We ran r²SCAN on the C_O–F_O center in c-In2O3 (charge +1, C1 symmetry, local vibrational mode: the highest of 3, mainly a stretch of In-C) (remark: its lab check passed, but had no case like this) and found that its isotope shift of the harmonic wavenumber (¹³C in place of ¹²C at the defect's C) is -19.4 cm-1 and its isotope shift of the harmonic wavenumber (¹⁸O in place of ¹⁶O at an O 1.58 Å from the defect's C) is -5.6 cm-1.

When the Ga_Zr–Si_Zr center in monoclinic ZrO2 in P21/c (charge -1, C1 symmetry, local vibrational mode: the 2nd highest of 3) is calculated with r²SCAN (remark: its lab check passed, but had no case like this), the isotope shift of the harmonic wavenumber (³⁰Si in place of ²⁸Si at the defect's Si) is -8.2 cm-1.

We ran r²SCAN on B on Mg's site next to F on O's site in MgO in Fm-3m (charge +2, Cs symmetry, local vibrational mode: the 3rd highest of 4, mostly of atoms other than the defect's B and F) (remark: its lab check passed, but had no case like this) and found that its isotope shift of the harmonic wavenumber (¹⁰B in place of ¹¹B at the defect's B) is 2.2 cm-1.

When the Sc_Ga–Be_i center in wurtzite GaN in P63mc (charge +2, Cs symmetry, local vibrational mode: the highest of 7, mainly a stretch of N-Be) is calculated with r²SCAN, the isotope shift of the harmonic wavenumber (¹⁵N in place of ¹⁴N at an N 1.63 Å from the defect's Be) is -7.5 cm-1.

When Bi on Ge's site next to C on Ge's site in diamond-cubic Ge in Fd-3m (at the measured lattice, charge -1, C3v symmetry, local vibrational mode: the 2nd highest of 2) is calculated with r²SCAN (remark: the structure may be metastable in r2SCAN; may depend on the cell's size and k-points), the isotope shift of the harmonic wavenumber (¹³C in place of ¹²C at the defect's C) is -2.5 cm-1.

When the Ga_Si–O_i center in 4H-SiC (4H polytype, charge 0, Cs symmetry, local vibrational mode: the 2nd highest of 2, mostly of atoms other than the defect's O) is calculated with r²SCAN, the isotope shift of the harmonic wavenumber (¹³C in place of ¹²C at a C 1.36 Å from the defect's O) is -30.1 cm-1.

When the N_As–V_Ga center in zincblende GaAs (charge -1, C3v symmetry, local vibrational mode: the highest of 2, 2-fold degenerate) is calculated with r²SCAN (remark: the ground state's spin is unsure; the cell may be too small), the isotope shift of the harmonic wavenumber (¹⁵N in place of ¹⁴N at the defect's N) is -19.0 cm-1.

When N on O's site next to Sn on Hf's site in monoclinic HfO2 in P21/c (charge +2, at a 3-fold site of O, C1 symmetry, local vibrational mode: the only one, mainly a stretch of O-N) is calculated with r²SCAN (remark: its lab check passed, but had no case like this), the isotope shift of the harmonic wavenumber (¹⁵N in place of ¹⁴N at the defect's N) is -18.1 cm-1 and the isotope shift of the harmonic wavenumber (¹⁸O in place of ¹⁶O at an O 1.40 Å from the defect's N) is -23.2 cm-1.

When the Al_Hf–C_O center in ordered Hf0.5Zr0.5O2 in Pc (polar orthorhombic phase, Hf and Zr in alternate (001) planes, charge +3, at a 3-fold site of O, C1 symmetry, local vibrational mode: the 3rd highest of 3) is calculated with r²SCAN (remark: its lab check passed, but had no case like this; may lie within the host's longitudinal optical band), the isotope shift of the harmonic wavenumber (¹³C in place of ¹²C at the defect's C) is -6.0 cm-1.